Simulation summary

r2SCAN meta-GGA gives Cu4Hg2SnPbSe8 (space group Imm2) an average distance d_avg from Pb to the 4 nearest atoms of 2.781 Å.
r2SCAN meta-GGA gives Cd2Pb2P3Sb (space group C2) an average distance d_avg from Pb to the 4 nearest atoms of 2.702 Å.
r2SCAN meta-GGA gives PbGeSi14C4 (space group P1) an average distance d_avg from Pb to the 4 nearest atoms of 2.415 Å.
r2SCAN meta-GGA gives CdPbHg2Zn2S6 (space group P1) an average distance d_avg from Pb to the 4 nearest atoms of 2.906 Å.
r2SCAN meta-GGA gives Cd2Pb2PAs3 (space group C2) an average distance d_avg from Pb to the 4 nearest atoms of 2.699 Å.
r2SCAN meta-GGA gives Sn2PbSi3C4Ge2 (space group P1) an average distance d_avg from Pb to the 4 nearest atoms of 2.418 Å.
r2SCAN meta-GGA predicts that CaPbCu2As2F2 (space group Imma) has an average distance d_avg from Pb to the 4 nearest atoms of 2.612 Å.